Simulation summary

Q: What does DFT-r2SCAN give for NbNi2Be3 (space group R3m)?
A: The E_form is -0.3 eV atom⁻¹.

Task: estimate the r²SCAN+D3 result for Mg(OH)2·H2O (space group C2).
Answer: E_form -1.5 eV atom⁻¹